HfZr2CN2 in P3m1 | MACE-MPA-0 (machine-learned potential) | C44: 177.3 GPa
Ti2NbVSi4 in Pmmm | PET-OMAD-S (machine-learned potential) | lowest zone-centre optic mode frequency (negative when imaginary): -42.15 cm^-1
SnCd2F6 in Cmcm | PET-MAD-S 1.6 (machine-learned potential) | vt (polycrystal): 2.131 km/s | Debye temperature from elastic wave velocities: 296.8 K
AuCl in P63mc | DFT-PBEsol | mass density: 8.950 g/cc | a-axis lattice constant: 3.494 angstrom | unit-cell parameter c: 8.159 angstrom | average of the 4 shortest interatomic distances from the Au site: 2.590 angstrom; vs experimental value: AuCl (I41/amd): density = 7.57 g/cm³
ordered HfGa0.5Al0.5 in Cmmm | DFT-PBE | vt (polycrystal): 2.409 km/s | Debye temperature from elastic wave velocities: 301.3 K
GeSSe in P3m1 | PBE+D3(BJ) | cell volume per atom: 20.8 Å³/atom
CaF2-type NiSi2, -2% uniaxial strain along [001] | DFT-r2SCAN (remark: without LO-TO splitting) | maximum zone-center phonon frequency (no LO-TO splitting): 359 cm^-1
Hf2SnTiO8 in I-42m | DFT-r2SCAN | cell volume per atom: 10.8 Å³/atom